First-principles data

optB88-vdW//rev-vdW-DF2 gives the reaction Al(C2H5)3* → Al(C2H5)2* + C2H5* on Al-terminated RuAl(100) precovered with 4.7 C2H5 per nm² (cell cross-section 1.07 nm^2) (remark: the same calculation in rev-vdW-DF2 missed its lab check on clean surfaces' barriers; the barrier may be too high, as the path starts above the reactants' lowest state; the layer rearranges into a higher form than its reference, and a lower one may exist; it binds differently on the clean surface) a transition-state energy relative to that on the clean surface, both referenced to the gas phase of 1.70 eV.
ωB97X-D3(BJ) predicts that the product complex of the gas-phase ligand exchange HfCl4 + Al(N(CH3)2)3 → Hf(N(CH3)2)Cl3 + Al(N(CH3)2)2Cl (singlet) has a r_Al–Cl (bond formed during the reaction) of 2.13 Å and a Mayer bond index of the Al-Cl bond that the reaction creates of 1.16.
rev-vdW-DF2 predicts that an adlayer of IrCp on Ir(211) (cell cross-section 1.09 nm^2) (remark: at best metastable in rev-vdW-DF2; a forced packing, past saturation) has a work function at a coverage of 4.6 per nm² of 3.91 eV and an adsorbate Bader charge, averaged over the adlayer, at 4.6 adsorbates/nm² of 0.06 e.
ωB97M-V/SMD//B3LYP-D4 with no outer waters gives [Zn(HS)(H2O)4]+ (solvent: water) (distorted trigonal bipyramidal, singlet; ligand, in any protonation state: sulfide) a partial charge on Zn from IAO population analysis of 1.49 e, an IAO fragment charge of the HS ligand of -0.74 e, an IAO group charge averaged over the water ligands of 0.06 e and a most positive IAO partial charge among the hydrogen atoms of 0.439 e.
r²SCAN+rVV10 gives the reaction Al* + F* + HCOOH(g) → Al(HCOO)* + HF(g) at a top Al atom (originally bonded to 3 F and 3 O) on F-terminated α-Al2O3(0001) (10.2 F/nm²) (rebuilt surface geometry, in-plane cell area 1.37 nm²) (remark: not checked against measurements; the starting site has a lower form; the surface has many rebuilt forms, and lower ones may exist) a reaction energy of the ligand's uptake of -0.88 eV.
transition-state theory on r²SCAN+rVV10 gives tetrakis(tert-butoxo)hafnium adsorbed on a full inhibitor layer of butanal (bound by butanal → C4H7O* + ½ H2; 3.8 per nm²), less one molecule per cell, on bare Ru(0001) surface (cell footprint 1.57 nm², gas pressure set to 10 Pa) (remark: not checked against measurements; the inhibitors move aside, over an unknown barrier; with estimated vibrations) a log10 of the equilibrium fractional coverage by the intact molecule at 250 °C, ignoring reactions of -5.7.
ωB97M-V//ωB97X-D3(BJ) gives the gas-phase dissociation GaMe2(OAc)⁺ → GaMe(OAc) + CH3⁺ (remark: not checked against measurements) a dissociation energy D_0 of 4.10 eV.
PBE0-D3(BJ)/SMD//B3LYP-D4 gives the wet-etch step in which aqueous F⁻ breaks the Si-C bond of the SiC or SiCO model cluster Si(CH2SiH3)2(OH)-CH2SiH3 (3 extra explicit H2O, [etchant] = 1 M, associative pathway) (remark: this method missed its lab check) a complexation free energy at 25 °C (reactant complex minus separated reactants) of 19.7 kJ/mol, a free energy of the adduct intermediate relative to the isolated reactants at 25 °C of 71.8 kJ/mol, a G(TS2) − ΣG(isolated reactants) for Si–C bond breaking with H transfer at 25 °C of 150.2 kJ/mol and a free energy of the product complex with respect to the isolated reactants at 25 °C of -35.2 kJ/mol.
rev-vdW-DF2 predicts that CO2 on Rh(211) (remark: this method missed its lab check on binding energies) has an adsorption Gibbs free energy ΔG_ads(T, p) at T = 200 °C and p = 10 Pa, harmonic approximation of 0.49 eV, an adsorption Gibbs free energy ΔG_ads(T, p) at T = 300 °C and p = 10 Pa, harmonic approximation of 0.74 eV and an adsorption Gibbs free energy ΔG_ads(T, p) at T = 400 °C and p = 10 Pa, harmonic approximation of 0.98 eV.
PBEsol ΔSCF on r²SCAN+rVV10 geometries predicts that an O atom (in C4H10AlO4; bonded to C and Al; accepting an H bond from O) of the adsorbed product of the step O-AlMe(OiPr)* + O3 → O-Al(OiPr)(CH2-OOOH)* (earlier: AlMe2(OiPr) monomer binds at O-H and loses Me as CH4) on α-cristobalite SiO2 (101) with silanol number α_OH = 4.9 nm⁻² (single silanols) (coverage 0.61 × 10¹⁴ cm⁻²) (remark: not checked against measurements; the product may have lower forms) has a shift in oxygen 1s binding energy from that of oxygen bonded to carbon and aluminum in dimethylaluminium isopropoxide vapour of 0.10 eV.
DFT-r2SCAN predicts that an O atom (bonded to 1 In, 1 Ga and 2 Zn; 2.62 Å from the defect) at interstitial H (charge -1; as H on metal; nearest metals Zn at 1.7 Å, Ga at 1.8 Å, Zn at 2.7 Å, Ga at 2.9 Å and Zn at 3.0 Å) in a-InGaZnO4 (remark: such values missed their lab check; a learned potential made the glass; usually not the lowest form at this charge) has a ¹⁷O quadrupole coupling C_Q (eQV_zz/h) of 2.46 MHz and an EFG tensor asymmetry of 0.39.
DFT-r2SCAN predicts that an O atom (bonded to 2 In and 1 Ga; 3.61 Å from the defect) at interstitial H (charge +1; as a hydroxyl; nearest metals In at 2.6 Å, In at 2.8 Å, Ga at 2.8 Å, In at 2.9 Å and Ga at 3.1 Å) in a-In–Ga–Zn–O with cation ratio In:Ga:Zn = 2:1:1 (remark: such values missed their lab check; a learned potential made the glass) has a ¹⁷O quadrupole coupling C_Q (eQV_zz/h) of 4.52 MHz and an EFG tensor asymmetry of 0.37.
DFT-r2SCAN predicts that the TiN (B1) Σ3(55-1)/(117)[1-10] ATGB (remark: not checked against measurements; a lower structure may exist) has a W_sep referenced to bulk-cut surfaces after relaxation of 3.06 J/m^2.
B3LYP-D4/C-PCM with no outer waters predicts that aqueous [SnCl(H2O)5]³⁺ (octahedral, singlet) has a Sn–Cl bond length of 2.323 Å, a shortest bond distance between tin and an aqua ligand of 2.123 Å and a longest Sn–O(aqua) distance of 2.130 Å.
B2GP-PLYP-D3(BJ)//ωB97X-D3(BJ) predicts that the gas-phase dissociation AlF3(NCMe) → AlF3 + MeCN (NCMe: acetonitrile) (remark: not checked against measurements) has a bond cleavage energy at 0 K of 1.36 eV.
RPBE//rev-vdW-DF2 gives the reaction SiH3Cl* → SiH2Cl* + H* on Si-terminated CoSi2(111) precovered with 5.4 SiCl per nm² (cell cross-section 1.12 nm^2) (remark: not checked against measurements) a ΔE_r (each adsorbed species calculated separately) of -0.24 eV.
RPBE on r²SCAN geometries gives 1/2[110](001) slip in TiC in Fm-3m, No. 225 (remark: not checked against measurements) a γ_us (normal relaxation only) of 2800 mJ/m².
DD-PBE0 on r²SCAN geometries predicts that one additional Ga atom in an amorphous borosilicate network with four B atoms per 15 Si atoms (charge q = +3, E_F − E_VBM = E_g/2, mean of the per-cell minimum-energy sites) (remark: not checked against measurements; the glass is a bond-switching model) has a solution energy (atomic Ga reference) of 2.96 eV.
LC-ωPBE-D3(BJ)/SMD//B3LYP-D4 predicts that Si–Sn bond oxidation by peracetic acid in water (Si(OH)3–SnH3 cluster model of SiGeSn) (with 3 extra explicit solvent waters and 1 molar etchant, an alternative (concerted oxidation) to the lowest-lying pathway found) (remark: this method missed its lab check) has a free energy of activation ΔG_act (25 °C, max. rise from reactants or any prior minimum) of 100.0 kJ/mol.
PBEsol with spin–orbit coupling + Landauer transport gives the (31-41) twin boundary in WC-type WC (remark: the same calculation in r2SCAN missed its lab check on pure metals' clean boundaries) a resistance-area product of 7.77 fΩ m², a mean electron reflectivity of 68.1 % and an areal Landauer conductance of 0.08768 ×10¹⁵ S/m².
DFT-r2SCAN predicts that an O atom (neighbours Ga at 1.83 Å (which has 3 O), Ga at 1.87 Å (4 O), Zn at 2.02 Å (4 O); 3.07 Å from the defect) at an O vacancy (charge +1; the missing O was bonded to 3 Ga; nearest metals Ga at 1.7 Å, Ga at 1.9 Å, Ga at 2.6 Å, Ga at 3.4 Å and Zn at 3.4 Å) in amorphous In-Ga-Zn oxide (In:Ga:Zn = 1:2:1) (remark: not checked against measurements; a learned potential made the glass; this form is never the stable one in HSE06) has a ¹⁷O Fermi contact term of -30.6 MHz, a principal ¹⁷O hyperfine coupling constant of smallest magnitude of -15.9 MHz, an intermediate-magnitude principal value of the ¹⁷O hyperfine tensor of -16.2 MHz and a largest-magnitude principal value of the ¹⁷O hyperfine tensor of -59.7 MHz.
r²SCAN+rVV10 predicts that TiCl4 on the fully Ge–H terminated Ge(110) surface (intact molecule, surface coverage 0.74 nm^-2) (remark: not checked against measurements) has an E_ads (negative for stable adsorption) of -0.35 eV.
optB88-vdW//rev-vdW-DF2 gives the reaction cyclo[C(CH)CHCHCHCH]* → cyclo[CCHCHCHCH]* + CH* on Ni-terminated δ-Ni2Si(100) (axes b < a < c) (remark: not checked against measurements) a ΔE_r (each adsorbed species calculated separately) of 0.97 eV.
ωB97M-V//ωB97X-D3(BJ) predicts that the dissociative attachment of a free electron to TiClI (gas phase, products TiI⁻ and Cl) (remark: not checked against measurements) has a thermochemical reaction threshold ΔE(0 K) of 3.69 eV.